When the initial uptake of tricarbonyl(trimethylenemethane)ruthenium after the inhibitor butanal (100 Pa; a full layer wherever it stays) on amorphous Si3N4 (4.3 NH2 and 4.3 NH per nm²) relative to amorphous SiO2 (4.1 OH per nm²) (precursor gas at 10 Pa) is calculated with transition-state theory on rev-vdW-DF2//r2SCAN+rVV10 (no better than guessing on published processes) (remark: this method missed its lab check on sticking probabilities; first steps on ideal surfaces, not a film's selectivity; one patch of a glass that a learned potential made; the limits are for a further step that takes 1 s or no time; the reference surface relaxed to a lower form; the slab has a lower form; this approach missed its lab check on selectivity), the lower limit of log10 of the uptake rate on Si3N4 over that on SiO2 (150 °C) is -6.4, the lower limit of log10 of the uptake rate on Si3N4 over that on SiO2 (250 °C) is -6.5, the lower limit of log10 of the uptake rate on Si3N4 over that on SiO2 (350 °C) is -5.2, the upper limit of log10 of the uptake rate on Si3N4 over that on SiO2 (150 °C) is -1.2, the upper limit of log10 of the uptake rate on Si3N4 over that on SiO2 (250 °C) is 1.4 and the upper limit of log10 of the uptake rate on Si3N4 over that on SiO2 (350 °C) is 3.4.